Computed values

C6H12AgN2O8 (space group P-1), -2.4% biaxial strain in the (001) plane; r2SCAN+D3(BJ)-ATM; density of states within about 0.4 eV of the Fermi energy: 0.097 states/eV per atom
Pt₄Se (space group P4̄2₁c, tetragonal); r²SCAN; density of states within about 0.4 eV of the Fermi energy: 0.569 states/eV per atom
ZrTi7N4 (space group Amm2), +2.4% uniaxial strain along [100]; r²SCAN; density of states within about 0.4 eV of the Fermi energy: 0.494 states/eV per atom; elastic strain energy: 8.420 meV/atom; σ (uniaxial, tension positive): 8.705 GPa
As₈Te₃ (space group R3̄m, rhombohedral); optB88-vdW; density of states within about 0.4 eV of the Fermi energy: 0.176 states/eV per atom
As₃In₄S₄SbSi₄ (space group R3m, rhombohedral); MS0; density of states within about 0.4 eV of the Fermi energy: 0.058 states/eV per atom
LaCeCu2Si2 (space group P-6m2); r²SCAN; density of states within about 0.4 eV of the Fermi energy: 0.712 states/eV per atom; near-EF spin polarization: 37.74 %; highest spin moment of any atom: 0.910 μB
BiCrS₂ (space group C2/m, monoclinic); r²SCAN; density of states within about 0.4 eV of the Fermi energy: 0.131 states/eV per atom; highest spin moment of any atom: 2.869 μB
Pt₄Si₄TiZr₂ (space group Immm, orthorhombic), +1.2% uniaxial strain along [010]; r²SCAN; density of states within about 0.4 eV of the Fermi energy: 0.340 states/eV per atom; elastic strain energy: 1.676 meV/atom; σ (uniaxial, tension positive): 2.821 GPa